According to PBE0-D3(BJ) on r2SCAN+rVV10 geometries, the reaction Na-O + NH3 → Na-NH2 + H-O of one molecule with one Na-O bond in Na2Si2O5 glass (at a representative 2.33 Å Na–O bond, with the attacked Na coordinated by 5 O, and the leaving O by 1 Si and 3 Na at 94°, 101° and 113° to that bond) (remark: a learned potential made the glass; the attacked bond doesn't fully break) has a calculated gap of the cell at Γ (at the transition state) of 4.35 eV and a calculated gap of the cell at Γ (in the product) of 3.99 eV.